Task: estimate the DFT (PBEsol) result for La3CuSnSe7 (P63).
Answer: volume 25.4 Å³ per atom

Task: estimate the HSE06 hybrid DFT result for LuCoF5 (C2/c).
Answer: volume 14.4 Å³ per atom

Task: estimate the r2SCAN meta-GGA result for ZrTiIr₄Cu₂ (P4/mmm, No. 123) (-2% biaxial strain in the (100) plane).
Answer: volume 14.2 Å³ per atom

Q: What does r2SCAN meta-GGA give for TiFe6Ge4Si2 (P6/mmm) (+3% uniaxial strain along [1-100]) (remark: doubtful: this method may have relaxed the cell to another structure than the given one)?
A: The volume is 13.4 Å³ per atom.

Task: estimate the DFT (PBEsol) result for Ti₃Cr₂C₂N₃ (I4mm, No. 107) (at 4 GPa).
Answer: volume 8.9 Å³ per atom

Task: estimate the SevenNet-0+D3(BJ) (machine-learned potential) result for CTe2 (P42/mnm).
Answer: volume 33.7 Å³ per atom

Q: What does DFT (PBEsol) give for Ca3NbAu4 (P4/mmm)?
A: The volume is 21.2 Å³ per atom.

Task: estimate the DFT (PBEsol) result for LaZnHfAs3 (P21/m) (-1.2% uniaxial strain along [001]).
Answer: volume 21.9 Å³ per atom

Task: estimate the MACE-MPA-0+D3(BJ) (machine-learned potential) result for Sr₄Te₃ (R3̄m, No. 166) (-0.8% uniaxial strain along [1-100]).
Answer: volume 40.0 Å³ per atom

Q: What does r²SCAN+D3(BJ) give for Hf₂ZrSe₆ (R3̄, No. 148)?
A: The volume is 25.2 Å³ per atom.

Task: estimate the PET-OMat-S+D3(BJ) (machine-learned potential) result for In4Ga2Se5S (P3m1) (at 2 GPa).
Answer: volume 25.6 Å³ per atom

Task: estimate the DFT (PBEsol) result for FeNi2B (Pnma) (+1% biaxial strain in the (001) plane).
Answer: volume 9.4 Å³ per atom